Computed values

bare Co(0001), surface Co atom (bonded to H and 9 Co, and to Si of the adsorbate; 0.1 Å above the adsorbate-free surface's top heavy atom; one of 4 alike) beside intact adsorbed Si2H6, coverage 1.19 per nm² by RPBE ΔSCF on r²SCAN+rVV10 geometries (remark: its lab check passed, but had no case like this; partly dissociated, with a bond stretched by over 18%; at best metastable, as a reacted form is lower; about the mean of a spin-split line) → ΔBE(Co 2p3/2) vs. the substrate peak 0.05 eV
pristine CoSi2(111) terminated by a complete Si–Co–Si triple layer, surface Co atom (bonded to H and 7 Si, and to C of the adsorbate; 0.4 Å below the adsorbate-free surface's top heavy atom) beside reacted InMe3 (split into CH3In (on Co and Si), CH3 (on Co and Si) and CH3 (on Si)), coverage 0.91 per nm² by RPBE ΔSCF on r²SCAN+rVV10 geometries (remark: its lab check passed, but had no case like this; other products may be lower) → ΔBE(Co 2p3/2) vs. the substrate peak -0.17 eV